Relaxed structures from a DFT study of gaseous MgCp(OSiMe3); name: (cyclopentadienyl)(trimethylsiloxo)magnesium

They can include metastable forms and fragments. An ion may have rearranged or come apart. Learned potentials proposed many of the starting structures.

The neutral form of MgCp(OSiMe3) (8 C, 14 H, 1 Mg, 1 O and 1 Si atoms, singlet), relaxed in ωB97X-D3(BJ):
25
pbc="F F F"
Mg -0.775 1.186 -0.102
C -2.609 2.384 0.595
C -1.451 3.178 0.825
C -0.853 3.459 -0.436
C -1.642 2.839 -1.445
C -2.727 2.174 -0.808
H -3.3 2.022 1.358
H -1.098 3.532 1.795
H 0.038 4.066 -0.602
H -1.462 2.887 -2.52
H -3.525 1.623 -1.309
C 2.899 -1.29 -0.223
Si 1.096 -1.652 0.151
C 0.48 -2.939 -1.067
C 0.977 -2.363 1.884
O 0.215 -0.3 0.036
H 3.017 -0.886 -1.242
H 3.515 -2.202 -0.149
H 3.308 -0.549 0.483
H 0.549 -2.568 -2.102
H 1.07 -3.868 -1.002
H -0.574 -3.196 -0.87
H -0.067 -2.608 2.139
H 1.572 -3.286 1.98
H 1.347 -1.643 2.632

The cation of MgCp(OSiMe3) (8 C, 14 H, 1 Mg, 1 O and 1 Si atoms, charge +1, doublet), relaxed in ωB97X-D3(BJ):
25
pbc="F F F"
Mg 0.162 0.56 -0.577
C 2.398 1.354 -1.28
C 1.75 0.725 -2.431
C 0.679 1.514 -2.78
C 0.605 2.645 -1.814
C 1.63 2.495 -0.883
H 3.33 1.017 -0.817
H 2.112 -0.161 -2.955
H 0.001 1.369 -3.624
H -0.131 3.452 -1.852
H 1.871 3.177 -0.066
C 0.675 -1.033 1.01
Si -1.288 -0.946 1.022
C -1.903 -2.636 0.568
C -1.792 -0.443 2.733
O -1.554 0.19 -0.116
H 1.14 -1.402 0.066
H 0.992 -1.784 1.749
H 1.202 -0.112 1.348
H -1.519 -2.965 -0.411
H -1.619 -3.388 1.322
H -3.003 -2.624 0.505
H -2.887 -0.324 2.776
H -1.509 -1.201 3.48
H -1.344 0.519 3.028

The anion of MgCp(OSiMe3) (8 C, 14 H, 1 Mg, 1 O and 1 Si atoms, charge -1, doublet), relaxed in ωB97X-D3(BJ):
25
pbc="F F F"
Mg -0.408 1.67 1.207
C -1.537 3.508 -0.079
C -0.537 2.943 -0.915
C -0.907 1.602 -1.196
C -2.121 1.331 -0.52
C -2.511 2.511 0.171
H -1.531 4.516 0.337
H 0.355 3.454 -1.284
H -0.337 0.893 -1.798
H -2.656 0.378 -0.521
H -3.399 2.625 0.796
C 2.279 -0.998 -0.753
Si 0.937 -1.315 0.542
C -0.483 -2.181 -0.359
C 1.65 -2.583 1.749
O 0.484 0.015 1.29
H 1.921 -0.294 -1.522
H 2.592 -1.929 -1.257
H 3.169 -0.548 -0.279
H -0.896 -1.538 -1.154
H -0.153 -3.128 -0.821
H -1.301 -2.409 0.344
H 0.896 -2.859 2.505
H 1.975 -3.504 1.234
H 2.517 -2.16 2.282
